DFT results

Te_Sb (site 1 of 3) in Al8P2As3Sb3 (space group Cm, monoclinic) (1 out of 12) was studied in r²SCAN (remark: doubtful), where its substitutional energy equals 0.33 eV. Within PET-OMat-S+D3(BJ) (machine-learned potential), Pt_Ta in beta-TaNO (1 out of 8) is found to have a substitutional energy of 8.53 eV. Y_Sc in Sc2TiNbGe2 (space group P-4m2, tetragonal) (1 out of 8) was studied in HSE (remark: doubtful: it includes the strain energy of another functional's geometry), where its substitutional energy equals 0.18 eV. Pt_Rh (next to 1 P) in Rh2Ni2AsP (space group P4mm, tetragonal) (1 out of 8) was studied in PET-MAD-S 1.6 (machine-learned potential), where its substitutional energy equals 0.79 eV. Within r2SCAN+SOC, Hf substituting for Ti (13-fold site) in ZrTi4Ir (space group C2/m) (1 in 24) (remark: doubtful: it includes the strain energy of another functional's geometry) is found to have a substitutional energy of 0.34 eV. Within SevenNet-l3i5 (machine-learned potential), O_N (site 2 of 4) in ordered Sc0.875Ga0.125N (space group C2/m, monoclinic) (1 out of 24) is found to have a substitutional energy of -3.21 eV. Sn_Ge (next to 4 Ge and 4 Hf) in HfAgGe2 (space group P4/nmm, tetragonal) (1 out of 16) was studied in r2SCAN+SOC (remark: doubtful: it includes the strain energy of another functional's geometry), where its substitutional energy equals 0.35 eV. Within rVV10, Rh_In in InSiTe3 (space group P-31m, trigonal) (1 out of 6) is found to have a substitutional energy of -0.09 eV. Mn_V (next to 3 Ge and 7 Si) in V2Mo2Ge3Si5 (space group Amm2, orthorhombic) (1 out of 6) was studied in MS-B86bl (remark: doubtful: it includes the strain energy of another functional's geometry), where its substitutional energy equals 0.62 eV. Mo_Hf in ordered Hf0.5Ti0.5Ga (space group P4/mmm, tetragonal) (1 out of 8) was studied in HSE, where its substitutional energy equals 0.67 eV. Zr_Hf in HfNb3WC5 (space group R3m, rhombohedral) (1 out of 4) was studied in PET-MAD-S 1.6 (machine-learned potential) (remark: doubtful: the cells may differ in a second way, such as a distortion that only some of them made, so their differences needn't come from the stated change), where its substitutional energy equals 0.09 eV. Si_C in Ti2TlC (space group P6_3/mmc, hexagonal) (1 out of 8) was studied in PET-OMat-S (machine-learned potential), where its substitutional energy equals 2.76 eV. Ni substituting for Cu (14-fold site) in WRuCu2Al6 (space group C2) (1 in 6) was studied in HSE, where its substitutional energy equals -0.93 eV. Re_W in hexagonal tungsten carbide (1 out of 18) was studied in GGA-PBEsol, where its substitutional energy equals 0.15 eV. Pd_Ga in delafossite silver gallium oxide (space group R-3m, rhombohedral) (1 out of 7) was studied in GGA-PBEsol, where its substitutional energy equals 4.24 eV. Within SCAN+rVV10, Zn_Cu in Cu2GeS3 (copper germanium sulfide) (space group Imm2, orthorhombic) (1 out of 10) (remark: doubtful: it includes the strain energy of another functional's geometry) is found to have a substitutional energy of -0.37 eV.